{"formula": "PtCo₄Ni₃", "sg": "Pmm2, #25", "case": "+2% biaxial strain in the (010) plane, other dimensions held", "xc": "HISS", "remark": "doubtful: the cells may be in different spin or electronic states, so their differences needn't come from the stated change", "density of states within about 0.2 eV of the Fermi level [states/eV per atom]": 0.300, "spin polarisation near the Fermi level [%]": -29.84, "largest spin moment on one atom [μB]": 2.304}
{"formula": "C8H2Cl4O4", "sg": "C2/m", "case": "at 1.5 GPa", "xc": "G0W0+BSE", "binding energy of the lowest direct exciton [eV]": 1.842, "energy of the lowest bright exciton [eV]": 4.178, "refractive index at 589 nm with excitons": 1.853}
{"formula": "Ba₅AuZn₄", "sg": "P4/mmm, #123", "case": "-1.5% uniaxial strain along [100]", "xc": "r²SCAN", "density of states within about 0.2 eV of the Fermi level [states/eV per atom]": 0.849, "energy relative to the unstrained cell [meV/atom]": 0.868, "uniaxial stress, positive in tension [GPa]": -0.591}
{"formula": "C₂Cl₄N₃P", "sg": "Cmcm, #63", "case": "at 2 GPa", "xc": "r2SCAN+D3(BJ)", "lattice constant a [Å]": 6.636, "lattice constant b [Å]": 12.56, "lattice constant c [Å]": 8.301, "density [g/cm³]": 2.293, "mean distance to the nearest neighbour [Å]": 1.556, "shortest distance from Cl to its first shell of neighbours [Å]": 1.736}